Calculated properties

| Crystal | Symmetry | System | Functional | Result |
|---|---|---|---|---|
| ScIn<sub>2</sub>AlN<sub>4</sub> | Pm | - | DFT (PBEsol) | electron effective mass 0.22 electron masses |
| In2ZrF6 | C2/m | Cl substituting for F (site 1 of 2), 1 in 18 | DFT (PBEsol) | lattice constant a 7.311 Å; lattice constant b 7.696 Å; lattice constant c 6.907 Å; mean distance from the doped site to its nearest neighbour 2.542 Å; change in volume per atom 2.114 % |